Computed values

## Pt₂Ta(001) surface (No. 63), 7.1 Å thin film
DFT (r2SCAN) results
DOS within ~0.2 eV of EF: 0.496 states/eV per atom

## Ag₂AuInSc₄ (No. 166), neutral antisite gold on the scandium sublattice (14-fold site), calculated in a cell of 32 atoms
mBEEF results
DOS within ~0.4 eV of EF: 0.637 states/eV per atom

## BaMoO₆Sb (No. 149)
PET-OMAD-S (machine-learned potential) results
stiffness matrix element C44: 29.45 GPa
νH: 0.337
longitudinal sound velocity vl (polycrystalline): 4.634 km s⁻¹
speed of sound (shear waves, polycrystal): 2.296 km s⁻¹
elastic Debye temperature θD: 306.0 K

## AgAl₃Ni (No. 160)
DFT (r2SCAN) results
DOS within ~0.2 eV of EF: 0.437 states/eV per atom

## CoNi2InSb (P-6m2)
PBEsol+DMFT results
highest long-lived on-site d-electron moment in the paramagnetic (PM) phase: 0.215 μB
maximum instantaneous local moment of a d shell: 1.341 μB

## MgCd2ZnSe4 (P-42m)
hybrid DFT (HSE06) results
a-axis length: 5.986 angstrom
unit-cell parameter c: 5.981 angstrom

## Sc3CAs (Cmcm), neutral As vacancy, 30-atom cell, from the pure elements
DFT (r2SCAN) results
ΔEf: 4.08 eV

## Ti3AlCu12 (Fmm2)
PET-MAD-S 1.6 (machine-learned potential) results
volume: 12.5 Å³/atom

## Al₃NiPtRu (No. 99)
vdW-DF2 results
DOS within ~0.4 eV of EF: 0.312 states/eV per atom

## VCr2Mn (F-43m), (110) surface, 4.0 Å film
PBEsol+DMFT results
highest long-lived on-site d-electron moment in the paramagnetic (PM) phase: 3.883 μB
maximum instantaneous local moment of a d shell: 4.062 μB

## Ga3Al5P4As4 (R3m), neutral As vacancy (next to 4 Al), 48-atom cell
DFT (r2SCAN) results
remark: doubtful
cell spin magnetic moment: 1 μB
largest local magnetic moment (spin contribution): 0.123 μB

## F₈MgO₂V₂ (No. 12)
HISS results
computed band gap: 6.41 eV

## Si₂V₂W(100) surface (No. 127), 19.3 Å thin film
DFT (LDA) results
electron work function: 4.66 eV

## wolframite-type GaO₄Ta, substitutional nickel on the tantalum site, 1 in every 4 substituted
DFT-PBEsol results
cell spin magnetic moment: 1 μB
largest local magnetic moment (spin contribution): 0.261 μB

## Ga₇LaZn₅ (No. 5), neutral gallium monovacancy (next to 5 Ga, 2 La and 5 Zn), calculated in a cell of 26 atoms
DFT-PBEsol results
DOS within ~0.4 eV of EF: 0.350 states/eV per atom

## CaO₄Se (No. 64)
hybrid DFT (HSE06) results
ΔHf: -1.70 eV/atom
experiment: CaO4Se (phase not stated): formation enthalpy = -1120 kJ/mol

## Bi₅Ca₈S (No. 82), substitutional lead on the bismuth site (site 1 of 2), 1 in every 10 substituted
hybrid DFT (HSE06) results
DOS within ~0.4 eV of EF: 0.289 states/eV per atom

## GeMn₂SiSr (No. 63)
optB86b-vdW results
DOS within ~0.4 eV of EF: 0.861 states/eV per atom
DOS spin polarization near EF: -15.49 %

## Zn (R-3m), Cd substituting for Zn (site 1 of 2), 8.33% Cd
DFT (r2SCAN) results
remark: doubtful: the result may owe much to the strain of another method's geometry
DOS within ~0.4 eV of EF: 0.192 states/eV per atom

## Ag₄AuGa (No. 38)
vdW-DF2 results
DOS within ~0.4 eV of EF: 0.277 states/eV per atom

## HfGaAl2 (I4/mmm), neutral Hf vacancy, 36-atom cell, from the pure elements
optPBE-vdW results
remark: doubtful: it includes the strain energy of another functional's geometry
ΔEf: 2.48 eV

## AgCoCu₂(112̄0) surface (No. 160), 3.9 Å thin film
DFT-PBEsol results
DOS within ~0.2 eV of EF: 0.609 states/eV per atom
DOS spin polarization near EF: -53.58 %
largest local magnetic moment (spin contribution): 1.876 μB

## Al₂In₃Te₆Y (No. 12)
PET-OMAD-S (machine-learned potential) results
K0: 36 GPa

## L12 Fe3Ga (Pm-3m)
PET-OMat-S (machine-learned potential) results
Hill-averaged shear modulus GH: 57.89 GPa
E_VRH: 150.8 GPa
stiffness matrix element C11: 156.0 GPa
stiffness matrix element C12: 113.0 GPa
stiffness matrix element C44: 109.4 GPa
νH: 0.302

## AlMg₂Rh₂(100) surface (No. 127), 9.4 Å thin film
r2SCAN+rVV10 results
remark: doubtful: it includes the strain energy of another functional's geometry
surface energy per unit area: 2.11 J/m2

## Ag₂AsBa₂Sb (No. 187), substitutional tellurium on the arsenic site, 1 in every 4 substituted
r2SCAN+SOC results
computed occupied-unoccupied gap: 0.000 eV

## BaCaGa₂Zn₂ (No. 164)
hybrid DFT (HSE06) results
DOS within ~0.4 eV of EF: 0.396 states/eV per atom

## BiInMg₁₄ (No. 187), substitutional silver on the magnesium site (next to 1 Bi, 1 In and 10 Mg), 1 in every 42 substituted
DFT-PBEsol results
remark: doubtful
DOS within ~0.4 eV of EF: 0.416 states/eV per atom

## CuRh₃Ti₂(101̄0) surface (No. 164), 3.7 Å thin film
r2SCAN+SOC results
DOS within ~0.2 eV of EF: 0.886 states/eV per atom

## AgPt₅Zn₆ (No. 65), neutral platinum monovacancy (site 1 of 3), calculated in a cell of 36 atoms
hybrid DFT (HSE06) results
DOS within ~0.4 eV of EF: 0.198 states/eV per atom

## hcp Ru (P63/mmc)
vdW-DF-C09 results
DOS within ~0.4 eV of EF: 0.819 states/eV per atom

## β-BaF₆Zr(110) surface, 6.3 Å thin film
BEEF-vdW results
remark: doubtful: it includes the strain energy of another functional's geometry
surface energy per unit area: 0.24 J/m2